molybdenum mononitride [Pnma], Ir diffusing by the vacancy mechanism, on Mo's site, paired with a vacancy of Mo, axes b < c < a
functional: RPBE on r²SCAN geometries
remark: not checked against measurements; the perfect host can distort, which makes this less sure
solute–vacancy binding energy (positive = attractive): 0.60 eV

niobium carbide [Fm3̄m], La diffusing by the vacancy mechanism, on Nb's site, paired with a vacancy of Nb
functional: r²SCAN
remark: not checked against measurements; may not be converged with the cell's size; the host rearranges differently round the pair and the lone vacancy; in the lowest pair an atom of C has filled the Nb vacancy and left its own site empty
solute–vacancy binding energy (positive = attractive): 0.39 eV

RuAl [Pm-3m], Os migration by the vacancy mechanism, on Ru's site, paired with a vacancy of Ru
functional: RPBE on r²SCAN geometries
remark: not checked against measurements
solute–vacancy binding energy (positive = attractive): 0.00 eV

Ti2CN [I41/amd], Pd migration by the vacancy mechanism, an ordered alloy, on Ti's site, paired with a vacancy of Ti
functional: optB86b-vdW on r²SCAN geometries
remark: not checked against measurements
solute–vacancy binding energy (positive = attractive): 0.26 eV

TiSi [Pnma], Mg migration by the vacancy mechanism, on Si's site, paired with a vacancy of Si, axes b < c < a
functional: optB86b-vdW on r²SCAN geometries
remark: not checked against measurements
solute–vacancy binding energy (positive = attractive): 0.06 eV

rhodium silicide [Pnma], vanadium diffusing by the vacancy mechanism, on Rh's site, paired with a vacancy of Rh, axes b < a < c
functional: RPBE on r²SCAN geometries
remark: not checked against measurements
solute–vacancy binding energy (positive = attractive): 0.22 eV

HfN [Fm-3m], Fe migration by the vacancy mechanism, on N's site, paired with a vacancy of N
functional: optB86b-vdW on r²SCAN geometries
remark: not checked against measurements
solute–vacancy binding energy (positive = attractive): 0.07 eV

hafnium diboride [P6/mmm], Ta diffusing by the vacancy mechanism, on Hf's site, paired with a vacancy of Hf
functional: RPBE on r²SCAN geometries
remark: not checked against measurements; may not be converged with the cell's size
solute–vacancy binding energy (positive = attractive): 0.34 eV

niobium disilicide [P6₂22], Ni diffusing by the vacancy mechanism, on Si's site, paired with a vacancy of Si
functional: PBEsol on r²SCAN geometries
remark: not checked against measurements
solute–vacancy binding energy (positive = attractive): -0.09 eV

rhodium aluminide [Pm3̄m], Sb diffusing by the vacancy mechanism, on Al's site, paired with a vacancy of Al
functional: r²SCAN
remark: not checked against measurements
solute–vacancy binding energy (positive = attractive): 0.72 eV

TaN [P-6m2], Li migration by the vacancy mechanism, on Ta's site, paired with a vacancy of Ta
functional: PBEsol on r²SCAN geometries
remark: not checked against measurements; a structure wasn't relaxed in its final electronic state
solute–vacancy binding energy (positive = attractive): 0.69 eV

ScAl [Pm3̄m], Sn diffusing by the vacancy mechanism, starting from Sn on Sc's site and a vacancy of Sc, whose lowest pair has Sn moved to Al's site
functional: PBEsol on r²SCAN geometries
remark: not checked against measurements; may not be converged with the cell's size; the host rearranges differently round the pair and the lone vacancy
solute–vacancy binding energy (positive = attractive): 0.61 eV

nickel monoaluminide [Pm3̄m], Y diffusing by the vacancy mechanism, on Al's site, paired with a vacancy of Al
functional: optB86b-vdW on r²SCAN geometries
remark: not checked against measurements; in the lowest pair an atom of Ni has filled the Al vacancy and left its own site empty
solute–vacancy binding energy (positive = attractive): 0.82 eV

titanium carbide [Fm3̄m], K diffusing by the vacancy mechanism, on Ti's site, paired with a vacancy of Ti
functional: optB86b-vdW on r²SCAN geometries
remark: not checked against measurements
solute–vacancy binding energy (positive = attractive): 4.29 eV